{"compound": "barium germanate", "space_group": "P-62m, #189", "method": "r²SCAN", "bulk elastic modulus [GPa]": 57}